r2SCAN+rVV10 gives the (01-15) face of Ge2Se3 [R-3m] (Se-terminated, with Ge2Se beneath) a Se surface-atom displacement along the outward normal, referenced to the slab center of 0.28 Å.

DFT-r2SCAN predicts that the (20-1) face of Zr2O(AsO4)2 [C2/m] (O-terminated, with O and As beneath) has an O surface-atom displacement along the outward normal, referenced to the slab center of -0.03 Å.